First-principles data

bare α-Al2O3(0001), surface Al atom (bonded to 3 O, and to Cl of the adsorbate; 0.4 Å above the adsorbate-free surface's top heavy atom; Al-O 1.72 to 1.76 Å, Al-adsorbate Cl 2.20 Å) beside intact adsorbed SnCl4, coverage 0.73 per nm²
functional: r2SCAN ΔSCF on r2SCAN+rVV10 geometries
remark: its lab check passed, but had no case like this; partly dissociated, with a bond stretched by over 18%; at best metastable, as a reacted form is lower
Al 2p3/2 core-level shift with respect to the substrate line: -0.30 eV
ΔBE_initial(Al 2p3/2) vs. substrate peak: -0.53 eV
final-state contribution to the Al 2p3/2 core-level shift relative to the substrate peak: 0.23 eV